Simulation summary

Compound & Functional & Remark & E$_{th}$ (thermochemical, 0 K) [eV] \\
\hline
electron-impact ion-pair formation from gas-phase MnBr$_3$ giving MnBr$_2$⁺ and Br⁻ & B2GP-PLYP-D3(BJ)//ωB97X-D3(BJ) & not checked against measurements & 8.04 \\